r2SCAN+rVV10 gives a freestanding HfO2 membrane with (001) faces and 6 cation layers, derived from the polar oIII polymorph (Pca2_1) (polar axis c, 1×2 cell, with 1 × (OH⁻ added on the positive face and H⁺ added on the negative face) per 52 Å² cell) (remark: not checked against measurements) a d_1,2 (cation layers numbered from the P+ surface) of 2.475 angstrom, a d_2,3 (cation layers numbered from the P+ surface) of 2.566 angstrom, a d_3,4 (cation layers numbered from the P+ surface) of 2.531 angstrom, a d_4,5 (cation layers numbered from the P+ surface) of 2.595 angstrom and a d_5,6 (cation layers numbered from the P+ surface) of 2.532 angstrom.